MgZnO₂:Ta (space group Pmc2₁) with Ta substituting 6.25% of Zn, [Ta_Zn] = 1.3×10²¹ cm⁻³, ordered alloy, charge-neutral dopants repeated periodically, cell at the pristine-host r2SCAN lattice, dopant site symmetry m (Cs), spin-orbit omitted / TASK on r2SCAN geometries (remark: not checked against measurements; another form is close in energy, and other methods may prefer it; dopant states pin the Fermi level, so the carrier count is an estimate) / mean energy of the lowest Ta d level in the conduction band (above the valence band edge): 4.89 eV / bottom of the lowest Ta d level in the conduction band (above the valence band edge): 4.79 eV / top of the lowest Ta d level in the conduction band (above the valence band edge): 4.92 eV / filling of the lowest Ta d level in the conduction band: 4 % / share on Ta of the lowest Ta d level in the conduction band: 75 %